Compound, System, Functional, Remark, Isotropic component of the germanium-73 hyperfine tensor [MHz], Uniaxial part (A∥ − A_iso)/2 of the Ge-73 hyperfine tensor [MHz]
germanium, "N(Ge)-O(i) pair, at the measured lattice, charge 0, spin 1/2, about C1 symmetry, nucleus: Ge with 4 Ge at 2.44 to 2.45 Å, 2.45 Å from the atom with the most spin", HSE06, "rough, as it's sensitive to the k-mesh; the isotropic part lacks core polarization", -2.82, -2.08